Simulation summary

AM05 gives Al on the Ag site (Al_Ag) in phi-AgIn2 in No. 140 (1 in 8) a density of states N(E) averaged over approximately EF ± 0.4 eV of 0.371 states/eV per atom.
DFT-LDA predicts that a neutral Zn-on-In antisite (Zn_In) in Mg5ZnIn2 in No. 12 (32-atom cell) has a density of states N(E) averaged over approximately EF ± 0.4 eV of 0.388 states/eV per atom.
optB88-vdW predicts that AuCu5 in No. 189 has a density of states N(E) averaged over approximately EF ± 0.4 eV of 0.307 states/eV per atom.
HSEsol predicts that a neutral Al-on-Ru antisite (Al_Ru) (next to 8 Al, 1 Ni and 5 Ru) in Ru2NiAl2 in No. 107 (25-atom cell) has a density of states N(E) averaged over approximately EF ± 0.4 eV of 0.524 states/eV per atom.
DFT (PBEsol) gives Hf3Ti5Si8 in No. 6 a density of states N(E) averaged over approximately EF ± 0.4 eV of 0.365 states/eV per atom.
DFT (r2SCAN) predicts that LaRuIrAs2 in I-4m2 has a density of states N(E) averaged over approximately EF ± 0.4 eV of 0.496 states/eV per atom.
DFT (r2SCAN) predicts that Sn on the Si site (Sn_Si) in CaZnSi in No. 194 (25% Sn) has a density of states N(E) averaged over approximately EF ± 0.4 eV of 0.265 states/eV per atom.
DFT (r2SCAN) predicts that a neutral Ca vacancy (V_Ca) in CaRh2GeP in No. 107 (25-atom cell) has a density of states N(E) averaged over approximately EF ± 0.4 eV of 0.424 states/eV per atom.
DFT (PBEsol) predicts that MgLaPtGe2 in No. 119 has a density of states N(E) averaged over approximately EF ± 0.4 eV of 0.255 states/eV per atom.
hybrid DFT (HSE06) predicts that YMgZn11 in No. 12 (middle pair) has a density of states N(E) averaged over approximately EF ± 0.4 eV of 0.196 states/eV per atom.
DFT (r2SCAN) predicts that Nb3Te in Pm-3n has a density of states N(E) averaged over approximately EF ± 0.4 eV of 0.496 states/eV per atom.
mBEEF predicts that Sr2Rh3Sn in No. 166 has a density of states N(E) averaged over approximately EF ± 0.4 eV of 0.570 states/eV per atom.
r²SCAN+rVV10 gives Mn on the Co site (Mn_Co) (site 1 of 3) in Ru2RhCo3Al6 in No. 1 (1 in 9) (remark: doubtful: the cells may be in different spin or electronic states, so their differences needn't come from the stated change) a density of states N(E) averaged over approximately EF ± 0.4 eV of 0.298 states/eV per atom.
TASK predicts that Ti4C2PSe in P-6m2 has a density of states N(E) averaged over approximately EF ± 0.4 eV of 0.386 states/eV per atom.
hybrid DFT (HSE06) gives Al substituting for Si in Ag3SiTe4 in I-42m (1 in 5) a density of states N(E) averaged over approximately EF ± 0.4 eV of 0.483 states/eV per atom.
vdW-DF-cx gives 1T-niobium(IV) selenide a density of states N(E) averaged over approximately EF ± 0.4 eV of 0.565 states/eV per atom.
r²SCAN+D3(BJ)-ATM gives a neutral vanadium vacancy (Vac_V) (3-fold site) in Ta2NbV3N6 in No. 174 (36-atom cell) a density of states N(E) averaged over approximately EF ± 0.4 eV of 0.269 states/eV per atom.
hybrid DFT (HSE06) gives a neutral B vacancy (3-fold site) in VB3 in C2/m (24-atom cell) a density of states N(E) averaged over approximately EF ± 0.4 eV of 0.202 states/eV per atom.
hybrid DFT (HSE06) predicts that Cd substituting for Au in BaAuZn2Ge in I4mm (1 in 5) has a density of states N(E) averaged over approximately EF ± 0.4 eV of 0.316 states/eV per atom.
DFT (r2SCAN) predicts that Mg2Y2Rh4SnSi3 in Cm has a density of states N(E) averaged over approximately EF ± 0.4 eV of 0.423 states/eV per atom and a ΔE_mix vs. P-3m1 MgYRh2Sn2 and P-3m1 MgYRh2Si2 of 6.024 meV atom⁻¹.
DFT (r2SCAN) predicts that Ga on the Si site (Ga_Si) (site 1 of 2) in Ti2SiMoC4 in No. 156 (1 in 6) has a density of states N(E) averaged over approximately EF ± 0.4 eV of 0.370 states/eV per atom.
hybrid DFT (HSE06) predicts that Ge on the In site (Ge_In) in SrMg5In2 in No. 71 (1 in 6) has a density of states N(E) averaged over approximately EF ± 0.4 eV of 0.312 states/eV per atom.
DFT (PBEsol) gives Bi substituting for Ti (4-fold site) in BaTi4O6 in P4/mmm (1 in 12) a density of states N(E) averaged over approximately EF ± 0.4 eV of 0.430 states/eV per atom.
DFT (r2SCAN) predicts that LaNi2AsN in No. 63 has a density of states N(E) averaged over approximately EF ± 0.4 eV of 0.653 states/eV per atom.
TASK gives Zn on the Ni site (Zn_Ni) (12-fold site) in Ni7As2Te in No. 139 (14.3% Zn) a density of states N(E) averaged over approximately EF ± 0.4 eV of 0.656 states/eV per atom.
WC gives As on the Au site (As_Au) in A15 V3Au in No. 223 (1 in 8) a density of states N(E) averaged over approximately EF ± 0.4 eV of 1.307 states/eV per atom.
vdW-DF3-opt2 gives Hf substituting for Zr (18-fold site) in Zr2Ru12Si7 in P-6 (1 in 4) a density of states N(E) averaged over approximately EF ± 0.4 eV of 0.804 states/eV per atom.
DFT (r2SCAN) gives a neutral Nb-on-Hf antisite in Hf4NbN4 in I4/m (36-atom cell) a density of states N(E) averaged over approximately EF ± 0.4 eV of 0.303 states/eV per atom.
WC predicts that Pd2Al in Pnma has a density of states N(E) averaged over approximately EF ± 0.4 eV of 0.365 states/eV per atom.
HISS predicts that a neutral Pd-on-In antisite (next to 1 Al, 5 In and 8 Pd) in Pd4In3Al in P4/mmm (32-atom cell) has a density of states N(E) averaged over approximately EF ± 0.4 eV of 0.265 states/eV per atom.
hybrid DFT (HSE06) gives W substituting for Pt in PtCoO2 in R-3m (1 in 7) a density of states N(E) averaged over approximately EF ± 0.4 eV of 0.095 states/eV per atom, a spin polarization around the Fermi energy of -0.24 % and a total spin moment ms of the cell of 2.963 μ_B.
SCAN+rVV10 predicts that Fe11Si5 in No. 221 has a density of states N(E) averaged over approximately EF ± 0.4 eV of 0.667 states/eV per atom, a spin polarization around the Fermi energy of 40.88 % and a maximum atom-resolved spin moment of 2.869 μ_B.